Computed values

## MgCdSTe (Pmm2), substitutional Se on the Te site (Se_Te), 1 of 8 replaced
DFT-r2SCAN results
lattice parameter along the a axis: 4.328 Å
cell length b: 4.351 Å
cell length c: 6.039 Å
average bond length at the dopant site (4 nearest neighbors): 2.618 Å
change in average atomic volume: -1.424 %

## VIr3In2 (P4/mmm), (110) face, 4.1 Å slab
DFT-PBEsol results
γ_surf: 1.89 J/m2

## LaAg2SnGe (I4mm), (100) surface, 4.4 Å film
DFT-PBEsol results
γ_surf: 1.09 J/m2

## Zr4FeGa (P4/mcc), neutral C at an interstitial site (C_i), 24-atom cell, μi = μi(pure element)
DFT-PBEsol results
E_form: -0.37 eV